With harmonic transition-state theory on RPBE//rev-vdW-DF2, we obtain for MoN(CO)* → Mo(CO)* + N* on the Mo/N-terminated β-Mo2N(001) surface (remark: the saddle has no imaginary mode on a rigid slab) a log10 of the rate constant of the forward reaction in s⁻¹ at 200 °C of 2.3, a log10 of the rate constant of the forward reaction in s⁻¹ at 300 °C of 4.1, a log10 of the rate constant of the forward reaction in s⁻¹ at 400 °C of 5.3 and a log10 k_b (s⁻¹ per site, unit coverages) at 300 °C of 7.9.

Calculations on CH3NC(CH3)NCH* dissociation to CH3NC(CH3)NC* + H* at the (10-15) surface of ruthenium with harmonic transition-state theory on rev-vdW-DF2 (remark: this method missed its lab check on barriers) yield a log10 of the rate constant of the forward reaction in s⁻¹ at 200 °C of 10.8, a log10 of the rate constant of the forward reaction in s⁻¹ at 300 °C of 11.4, a log10 of the rate constant of the forward reaction in s⁻¹ at 400 °C of 11.8 and a log10 k_b (s⁻¹ per site, unit coverages) at 300 °C of 6.0.

With harmonic transition-state theory on optB88-vdW//rev-vdW-DF2, we obtain for the reaction Al(MeCp)Cl* → AlCl* + (MeCp)* on Al/Sc-terminated Al3Sc(111) (remark: the same calculation in rev-vdW-DF2 missed its lab check on barriers; the saddle is mainly another motion than the bond's breaking) a log10 of the rate constant of the forward reaction in s⁻¹ at 200 °C of 9.1, a log10 of the rate constant of the forward reaction in s⁻¹ at 300 °C of 9.6, a log10 of the rate constant of the forward reaction in s⁻¹ at 400 °C of 10.0 and a log10 k_b (s⁻¹ per site, unit coverages) at 300 °C of 5.9.

With harmonic transition-state theory on rev-vdW-DF2, we obtain for CH2CCHC* dissociation to CHCCHC* + H* at the (111) surface of iridium (remark: this method missed its lab check on barriers) a log10 of the rate constant of the forward reaction in s⁻¹ at 200 °C of 4.0, a log10 of the rate constant of the forward reaction in s⁻¹ at 300 °C of 5.7, a log10 of the rate constant of the forward reaction in s⁻¹ at 400 °C of 6.8 and a log10 k_b (s⁻¹ per site, unit coverages) at 300 °C of 5.9.

Calculations on the reaction of Si3H8* with Br* to form SiH3SiH2SiH2* and HBr* on Si-terminated C49-TiSi2(021) (cell with a < c < b) with harmonic transition-state theory on RPBE//rev-vdW-DF2 (remark: an adsorbate has partly split) yield a common logarithm of the rate constant of the forward reaction in s⁻¹ per site, at 200 °C and unit coverages of 4.0, a common logarithm of the rate constant of the forward reaction in s⁻¹ per site, at 300 °C and unit coverages of 5.7 and a common logarithm of the rate constant of the forward reaction in s⁻¹ per site, at 400 °C and unit coverages of 6.9.

With harmonic transition-state theory on r²SCAN+rVV10//rev-vdW-DF2, we obtain for Al(CH3)Cl* dissociation to Al(CH3)* + Cl* at the (211) surface of rhodium (remark: the same calculation in rev-vdW-DF2 missed its lab check on barriers; the slab's lower magnetic state isn't used) a log10 of the rate constant of the forward reaction in s⁻¹ at 200 °C of 10.9, a log10 of the rate constant of the forward reaction in s⁻¹ at 300 °C of 11.2, a log10 of the rate constant of the forward reaction in s⁻¹ at 400 °C of 11.4 and a log10 k_b (s⁻¹ per site, unit coverages) at 300 °C of 5.9.

With harmonic transition-state theory on optB88-vdW//rev-vdW-DF2, we obtain for the reaction tmm* → CH2C(CH)CH2* + H* on Si-terminated tetragonal MoSi2(112) (tmm: trimethylenemethane) (remark: the same calculation in rev-vdW-DF2 missed its lab check on barriers) a log10 of the rate constant of the forward reaction in s⁻¹ at 200 °C of 0.1, a log10 of the rate constant of the forward reaction in s⁻¹ at 300 °C of 2.3, a log10 of the rate constant of the forward reaction in s⁻¹ at 400 °C of 3.9 and a log10 k_b (s⁻¹ per site, unit coverages) at 300 °C of 3.4.

With harmonic transition-state theory on rev-vdW-DF2, we obtain for the reaction TiNCl3* → TiNCl2* + Cl* on N/Ti-terminated TiN(100) (remark: this method missed its lab check on barriers) a log10 of the rate constant of the forward reaction in s⁻¹ at 200 °C of 5.9, a log10 of the rate constant of the forward reaction in s⁻¹ at 300 °C of 7.1, a log10 of the rate constant of the forward reaction in s⁻¹ at 400 °C of 8.0 and a log10 k_b (s⁻¹ per site, unit coverages) at 300 °C of 9.0.

Calculations on COH_ads → CO_ads + H_ads on silicon-terminated NbSi2(10-12) with harmonic transition-state theory on optB88-vdW//rev-vdW-DF2 (remark: the same calculation in rev-vdW-DF2 missed its lab check on barriers) yield a log10 of the rate constant of the forward reaction in s⁻¹ at 200 °C of 9.5, a log10 of the rate constant of the forward reaction in s⁻¹ at 300 °C of 10.1, a log10 of the rate constant of the forward reaction in s⁻¹ at 400 °C of 10.5 and a log10 k_b (s⁻¹ per site, unit coverages) at 300 °C of 0.2.

With harmonic transition-state theory on r²SCAN+rVV10//rev-vdW-DF2, we obtain for the reaction AlH3Cl* + TiCl3* → TiHCl3* + AlH2Cl* on Al-terminated Al3Ti(110) (remark: the same calculation in rev-vdW-DF2 missed its lab check on barriers; may include the slab's own magnetism; the saddle is only one stage's, and another may be higher; DFT didn't follow the whole path) a common logarithm of the rate constant of the forward reaction in s⁻¹ per site, at 200 °C and unit coverages of 4.6, a common logarithm of the rate constant of the forward reaction in s⁻¹ per site, at 300 °C and unit coverages of 6.0 and a common logarithm of the rate constant of the forward reaction in s⁻¹ per site, at 400 °C and unit coverages of 7.0.

Calculations on the surface reaction SiI3N(C(CH3)(NCH3))(CH3)(ads) → Me-amd(ads) + SiI3(ads) on RhSi(011) (MnP structure, Si termination, b < a < c) (Me-amd: N,N'-dimethylacetamidinate) with harmonic transition-state theory on RPBE//rev-vdW-DF2 (remark: a lower, chelated state may have been missed; only an estimate, as no saddle converged; a reactant or product has no intact minimum; further bonds break past the saddle; the reactant is unbound in this method, so this means little) yield a log10 of the rate constant of the forward reaction in s⁻¹ at 200 °C of 6.7, a log10 of the rate constant of the forward reaction in s⁻¹ at 300 °C of 7.9 and a log10 of the rate constant of the forward reaction in s⁻¹ at 400 °C of 8.8.

Calculations on the surface reaction (CH3)2NNH2_ads → CH3N(CH2)NH2_ads + H_ads on Mo(110) with 1.8 × 10¹⁴ cm⁻² of preadsorbed CH2CHCHCH2 (in-plane cell area 1.12 nm²) with harmonic transition-state theory on r²SCAN+rVV10//rev-vdW-DF2 (remark: the same calculation in rev-vdW-DF2 missed its lab check on clean surfaces' barriers; may be too fast, as any rise to the separated fragments isn't counted) yield a log10 of the rate constant of the forward reaction in s⁻¹ at 200 °C of 10.1, a log10 of the rate constant of the forward reaction in s⁻¹ at 300 °C of 10.5 and a log10 of the rate constant of the forward reaction in s⁻¹ at 400 °C of 10.8.

With harmonic transition-state theory on optB88-vdW//rev-vdW-DF2, we obtain for the reaction Ti(N(CH3)2)2Cl* → Ti(N(CH3)2)Cl* + N(CH3)2* on Al-terminated γ-TiAl(110) (remark: the same calculation in rev-vdW-DF2 missed its lab check on barriers) a log10 of the rate constant of the forward reaction in s⁻¹ at 200 °C of 3.6, a log10 of the rate constant of the forward reaction in s⁻¹ at 300 °C of 5.1, a log10 of the rate constant of the forward reaction in s⁻¹ at 400 °C of 6.2 and a log10 k_b (s⁻¹ per site, unit coverages) at 300 °C of 6.6.

Calculations on the reaction Cu(hfac)(vtms)* → Cu(hfac)* + vtms* on Al-terminated θ-CuAl2(001) (hfac: hexafluoroacetylacetonate, vtms: vinyltrimethylsilane, SiC5H12) with harmonic transition-state theory on optB88-vdW//rev-vdW-DF2 (remark: the same calculation in rev-vdW-DF2 missed its lab check on barriers; it probably has a faster way to split; only an estimate, as no saddle converged) yield a log10 of the rate constant of the forward reaction in s⁻¹ at 200 °C of 3.7, a log10 of the rate constant of the forward reaction in s⁻¹ at 300 °C of 5.5, a log10 of the rate constant of the forward reaction in s⁻¹ at 400 °C of 6.8, a log10 k_b (s⁻¹ per site, unit coverages) at 300 °C of -2.8 and a log10 of the reactive uptake coefficient per gas-surface collision at T = 300 °C of 0.0.

Calculations on the reaction iPr-amd* → CH3CH(CH3)NC(CH2)NCH(CH3)CH3* + H* on Si-terminated NiSi2(111) (iPr-amd: N,N'-diisopropylacetamidinate) with harmonic transition-state theory on RPBE//rev-vdW-DF2 yield a log10 of the rate constant of the forward reaction in s⁻¹ at 200 °C of 3.9, a log10 of the rate constant of the forward reaction in s⁻¹ at 300 °C of 5.4, a log10 of the rate constant of the forward reaction in s⁻¹ at 400 °C of 6.5 and a log10 k_b (s⁻¹ per site, unit coverages) at 300 °C of 7.2.

Calculations on Cl loss from SiCl2OC(CH3)(CHC(CH3)(O))* to form SiClOC(CH3)(CHC(CH3)(O))* + Cl* on IrSi(011) (Si-terminated, axis convention b < a < c) with harmonic transition-state theory on optB88-vdW//rev-vdW-DF2 (remark: the same calculation in rev-vdW-DF2 missed its lab check on barriers) yield a log10 of the rate constant of the forward reaction in s⁻¹ at 200 °C of 11.0, a log10 of the rate constant of the forward reaction in s⁻¹ at 300 °C of 11.3, a log10 of the rate constant of the forward reaction in s⁻¹ at 400 °C of 11.5 and a log10 k_b (s⁻¹ per site, unit coverages) at 300 °C of 2.7.

Calculations on SiBr3_ads → SiBr2_ads + Br_ads on silicon-terminated TaSi2(10-12) with harmonic transition-state theory on r²SCAN+rVV10//rev-vdW-DF2 (remark: the same calculation in rev-vdW-DF2 missed its lab check on barriers) yield a log10 of the rate constant of the forward reaction in s⁻¹ at 200 °C of 10.8, a log10 of the rate constant of the forward reaction in s⁻¹ at 300 °C of 11.1, a log10 of the rate constant of the forward reaction in s⁻¹ at 400 °C of 11.3 and a log10 k_b (s⁻¹ per site, unit coverages) at 300 °C of 7.7.

Calculations on the reaction CHCO* → CCO* + H* on Cu(111) with harmonic transition-state theory on optB88-vdW//rev-vdW-DF2 (remark: the same calculation in rev-vdW-DF2 missed its lab check on barriers) yield a log10 of the rate constant of the forward reaction in s⁻¹ at 200 °C of 3.8, a log10 of the rate constant of the forward reaction in s⁻¹ at 300 °C of 5.4, a log10 of the rate constant of the forward reaction in s⁻¹ at 400 °C of 6.5 and a log10 k_b (s⁻¹ per site, unit coverages) at 300 °C of 5.4.

Calculations on Al(N(CH3)2)(Me-amd)(ads) → Al(N(CH3)2)(ads) + Me-amd(ads) on RhAl(110) (Al/Rh termination) (Me-amd: N,N'-dimethylacetamidinate) with harmonic transition-state theory on r²SCAN+rVV10//rev-vdW-DF2 (remark: the same calculation in rev-vdW-DF2 missed its lab check on barriers) yield a log10 of the rate constant of the forward reaction in s⁻¹ at 200 °C of 0.1, a log10 of the rate constant of the forward reaction in s⁻¹ at 300 °C of 2.2, a log10 of the rate constant of the forward reaction in s⁻¹ at 400 °C of 3.7 and a log10 k_b (s⁻¹ per site, unit coverages) at 300 °C of 6.8.

Calculations on W–OH bond cleavage in adsorbed W(OH), giving W* + OH*, on W(110) with harmonic transition-state theory on rev-vdW-DF2 (remark: this method missed its lab check on barriers) yield a log10 of the rate constant of the forward reaction in s⁻¹ at 200 °C of 2.9, a log10 of the rate constant of the forward reaction in s⁻¹ at 300 °C of 4.5, a log10 of the rate constant of the forward reaction in s⁻¹ at 400 °C of 5.6 and a log10 k_b (s⁻¹ per site, unit coverages) at 300 °C of 6.8.

Calculations on the reaction B2* → 2 B* on Al-terminated Al3Ta(110) with harmonic transition-state theory on RPBE//rev-vdW-DF2 yield a log10 of the rate constant of the forward reaction in s⁻¹ at 200 °C of -9.8, a log10 of the rate constant of the forward reaction in s⁻¹ at 300 °C of -5.8, a log10 of the rate constant of the forward reaction in s⁻¹ at 400 °C of -3.0 and a log10 k_b (s⁻¹ per site, unit coverages) at 300 °C of 8.6.

Calculations on the reaction Co(tmeda)* → Co(CH3N(CH3)CH2CHN(CH3)CH3)* + H* on Si-terminated CoSi2(111) (tmeda: tetramethylethylenediamine) with harmonic transition-state theory on RPBE//rev-vdW-DF2 (remark: the barrier may be too low, as DFT didn't follow the whole path) yield a log10 of the rate constant of the forward reaction in s⁻¹ at 200 °C of 4.6, a log10 of the rate constant of the forward reaction in s⁻¹ at 300 °C of 6.2, a log10 of the rate constant of the forward reaction in s⁻¹ at 400 °C of 7.3 and a log10 k_b (s⁻¹ per site, unit coverages) at 300 °C of 5.0.

Calculations on the reaction CHC* + O* → C2* + OH* on the Ni(111) surface with harmonic transition-state theory on rev-vdW-DF2 (remark: this method missed its lab check on barriers) yield a common logarithm of the rate constant of the forward reaction in s⁻¹ per site, at 200 °C and unit coverages of -2.4, a common logarithm of the rate constant of the forward reaction in s⁻¹ per site, at 300 °C and unit coverages of 0.4, a common logarithm of the rate constant of the forward reaction in s⁻¹ per site, at 400 °C and unit coverages of 2.3 and a log10 k_b (s⁻¹ per site, unit coverages) at 300 °C of 6.5.

With harmonic transition-state theory on optB88-vdW//rev-vdW-DF2, we obtain for cyclo[C(CCH)CCHCHCH]* + * → cyclo[C(CC)CCHCHCH]* + H* on CoAl(110) (Al/Co-terminated) (remark: the same calculation in rev-vdW-DF2 missed its lab check on barriers) a log10 of the rate constant of the forward reaction in s⁻¹ at 200 °C of 3.2, a log10 of the rate constant of the forward reaction in s⁻¹ at 300 °C of 5.0, a log10 of the rate constant of the forward reaction in s⁻¹ at 400 °C of 6.3 and a log10 k_b (s⁻¹ per site, unit coverages) at 300 °C of 5.2.